Calculated properties

| Crystal | Space group | Case | Method | Result |
|---|---|---|---|---|
| CoRhAs | P-62m | at 6 GPa | r²SCAN | density of states within about 0.2 eV of the Fermi energy 0.592 states/eV per atom; spin polarization near EF -60.54 %; largest atomic spin magnetic moment 1.442 μ_B |
| Ni₂AlAs | Pmc2₁ | +3% biaxial strain in the (100) plane | r2SCAN+rVV10 | density of states within about 0.2 eV of the Fermi energy 0.354 states/eV per atom |